crystal, space group, case, method, result, experiment
C15 ScIr2, -, under biaxial strain of +1.6% in the (110) plane, GGA-PBE, crystallographic density D_x 13.77 g/cm³; mean nearest-neighbour (NN) spacing 2.760 angstrom; distance from iridium to the closest atom in its first coordination shell 2.586 angstrom; maximum distance from Ir to its first-shell neighbors 2.660 angstrom; relative change in the (110) interplanar spacing -1.228 %, -
ordered HgSe0.125S0.5Te0.375, Cmm2, -, GGA-PBEsol, crystallographic density D_x 8.953 g/cm³; mean nearest-neighbour (NN) spacing 2.716 angstrom; unit cell dimension a 6.688 angstrom; lattice parameter b 10.53 angstrom; lattice parameter c 11.56 angstrom; average Hg-site bond length (first coordination sphere) 3.351 angstrom, -
ordered Mo0.5W0.5Se3, P4mm, -, GGA-PBE, crystallographic density D_x 4.159 g/cm³; mean nearest-neighbour (NN) spacing 2.353 angstrom; unit cell dimension a 6.687 angstrom; average Se-site bond length (first coordination sphere) 2.414 angstrom, -
AlTaO4, Cmc21, -, GGA-PBE, crystallographic density D_x 6.142 g/cm³; mean nearest-neighbour (NN) spacing 1.851 angstrom; unit cell dimension a 3.635 angstrom; lattice parameter b 16.12 angstrom; lattice parameter c 5.018 angstrom; mean distance between the aluminum site and the 9 closest atoms 2.430 angstrom, "AlTaO4 (alumotantite, Pbcn): density = 7.47 g/cm³"
NiMgZn2, P4/mmm, -, GGA-PBE, crystallographic density D_x 6.065 g/cm³; mean nearest-neighbour (NN) spacing 2.609 angstrom; unit cell dimension a 3.124 angstrom; lattice parameter c 5.995 angstrom; mean distance between the magnesium site and the 12 closest atoms 2.890 angstrom, -
ordered Zr0.5Ti0.5S2, P-4m2, -, GGA-PBE, crystallographic density D_x 3.775 g/cm³; mean nearest-neighbour (NN) spacing 2.491 angstrom; unit cell dimension a 4.321 angstrom; lattice parameter c 6.299 angstrom; mean distance between the sulfur site and the 2 closest atoms 2.491 angstrom, -
α-Bi, -, -, GGA-PBE, crystallographic density D_x 9.438 g/cm³; mean nearest-neighbour (NN) spacing 3.108 angstrom; unit cell dimension a 4.584 angstrom; lattice parameter c 12.12 angstrom; mean distance between the bismuth site and the 3 closest atoms 3.108 angstrom, "density = 9.8 g/cm³ (A7, 293 K), a = 4.53, c = 11.8 Å (rhombohedral)"
NaInS2, I-42d, -, GGA-PBEsol, crystallographic density D_x 3.208 g/cm³; mean nearest-neighbour (NN) spacing 2.538 angstrom; unit cell dimension a 6.476 angstrom; lattice parameter c 9.968 angstrom; mean distance between the indium site and the 6 closest atoms 3.003 angstrom, -
ordered Sn0.5Ge0.5N, R-3m, -, GGA-PBE, crystallographic density D_x 7.161 g/cm³; mean nearest-neighbour (NN) spacing 2.231 angstrom; unit cell dimension a 3.116 angstrom; lattice parameter c 18.14 angstrom; mean distance between the tin site and the 6 closest atoms 2.668 angstrom, -
IrPdSi2, P21/m, -, GGA-PBEsol, crystallographic density D_x 10.22 g/cm³; mean nearest-neighbour (NN) spacing 2.411 angstrom; unit cell dimension a 5.436 angstrom; lattice parameter b 3.499 angstrom; lattice parameter c 6.060 angstrom; lattice angle β of the conventional cell 90.61 degrees, -
TiSi2O6, C222, -, GGA-PBE, crystallographic density D_x 2.286 g/cm³; mean nearest-neighbour (NN) spacing 1.658 angstrom; unit cell dimension a 5.200 angstrom; lattice parameter b 9.513 angstrom; lattice parameter c 5.874 angstrom; mean distance between the titanium site and the 4 closest atoms 1.815 angstrom, -
VGeSi, I4mm, -, GGA-PBEsol, crystallographic density D_x 6.270 g/cm³; mean nearest-neighbour (NN) spacing 2.578 angstrom; unit cell dimension a 3.176 angstrom; lattice parameter c 7.962 angstrom; mean distance between the vanadium site and the 10 closest atoms 2.611 angstrom, -